[B2GP-PLYP-D3(BJ)//ωB97X-D3(BJ)] gaseous Fe(CO)3(SMe2), name: tricarbonyl(dimethyl sulfide)iron (remark: not checked against measurements; spin-contaminated): anion vertical detachment energy = 1.32 eV
[r²SCAN-D4//ωB97X-D3(BJ)] gaseous Te(iPr), name: isopropyltellurium (remark: not checked against measurements): anion vertical detachment energy = 1.73 eV
[PBE0-D3(BJ)//ωB97X-D3(BJ)] gaseous GaH3(NHMe2), name: (dimethylamine)trihydridogallium (remark: not checked against measurements; the ion is at best metastable): anion vertical detachment energy (the anion is in loosely held pieces) = 1.21 eV
[B2GP-PLYP-D3(BJ)//ωB97X-D3(BJ)] gaseous Ru(PF3)2, name: bis(trifluorophosphine)ruthenium (remark: not checked against measurements): anion vertical detachment energy = 2.99 eV
[CCSD(T)//ωB97X-D3(BJ)] gaseous MnOCl2, name: dichlorooxomanganese (remark: not checked against measurements): anion vertical detachment energy = 4.42 eV
[CCSD(T)//ωB97X-D3(BJ)] gaseous Hf(MeCp), name: (methylcyclopentadienyl)hafnium (remark: not checked against measurements; a ground state's spin is unsure; spin-contaminated; more diffuse functions might bind the anion more): anion vertical detachment energy = 0.36 eV
[CCSD(T)//ωB97X-D3(BJ)] gaseous Ru(CO)(PH3), name: carbonyl(phosphine)ruthenium (remark: not checked against measurements): anion vertical detachment energy = 1.44 eV
[ωB97M-V//ωB97X-D3(BJ)] gaseous CH2FCl, name: chlorofluoromethane (remark: not checked against measurements; spin-contaminated; not a one-electron transition, so may not be a spectrum's first strong band): anion vertical detachment energy (the anion is in loosely held pieces) = 3.92 eV